DFT results

A primary N recoil in AlN (aluminum nitride) in P6$_3$mc, #186 (B4 (wurtzite) structure, knock-on atom with 4 bonds to Al, 192-atom box at 0 K, knock-on direction [-0.37 1 -0.63 0.32], 20° from aiming at a first neighbour, Al atom at forward distance 1.8 Å and lateral offset 0.7 Å, one simulation with 39.1 eV initial kinetic energy) was studied in r2SCAN molecular dynamics, where its recoil atom displacement after 26.28 fs equals 2.64 Å, its recoil atom displacement after 38.49 fs equals 2.65 Å, its recoil atom displacement after 58.23 fs equals 2.44 Å, its recoil atom displacement after 88.74 fs equals 2.11 Å, its recoil atom displacement after 129.55 fs equals 2.10 Å and its recoil atom displacement after 196.36 fs equals 3.02 Å.
Within r2SCAN molecular dynamics, a primary C recoil in C (carbon) in Fd$\bar{3}$m, #227 (single 35.7 eV recoil along [-1 0.19 0] in a 184-atom cell at 0 K, 4-fold C coordination, launched 47° from the vector to a bonded neighbour, initial line of flight passing 0.7 Å from the C atom 3.5 Å ahead) is found to have a recoil atom displacement after 25.63 fs of 2.51 Å, a recoil atom displacement after 36.48 fs of 2.91 Å, a recoil atom displacement after 54.87 fs of 3.00 Å, a recoil atom displacement after 81.53 fs of 2.40 Å and a recoil atom displacement after 122.29 fs of 2.49 Å.